Simulation summary

| Crystal | Symmetry | Functional | Ca 3d partial density of states at the Fermi level per eV per Ca atom | Pt 5d partial density of states at the Fermi level per eV per Pt atom | Ga 4s partial density of states at the Fermi level per eV per Ga atom | Ga 4p partial density of states at the Fermi level per eV per Ga atom |
|---|---|---|---|---|---|---|
| Ca$_{2}$PtGa$_{2}$ | C2/m, no. 12 | DFT (r2SCAN) | 0.35 | 0.21 | 0.036 | 0.68 |